Calculated properties

A-type La2O3, defect pair of fluorine on the oxygen site and aluminum on the lanthanum site, charge 0, spin 1/2, on the O site with 6 La at a mean 2.73 Å, about C1 symmetry, nucleus: La with 6 O at 2.34 to 2.94 Å and 1 F at 2.72 Å, with the most spin | DFT-HSE06 (remark: the cell is far too small for this state; the isotropic part lacks core polarization) | isotropic hyperfine constant a_iso of ¹³⁹La: 52.3 MHz | anisotropic HF constant b of ¹³⁹La (defined by A∥ = a + 2b): 9.54 MHz